Simulation summary

According to HSE06 on r²SCAN geometries, an In atom (bonded to 6 O; 3.85 Å from the defect) at an O vacancy holding one H (charge -1; as H on metal; the missing O was bonded to 2 In and 1 Zn; nearest metals In at 1.4 Å, In at 2.0 Å, Zn at 3.1 Å, Zn at 3.2 Å and In at 3.7 Å) in non-crystalline In-Zn oxide of metal composition In:Zn = 2:1 (remark: such values missed their lab check, which had only other elements; a learned potential made the glass; metals trap two of the electrons, and in HSE06 such forms are almost never as stable as charge +1; includes a lasting rearrangement of the glass) has a ¹¹⁵In NMR quadrupolar coupling parameter C_Q of -105 MHz.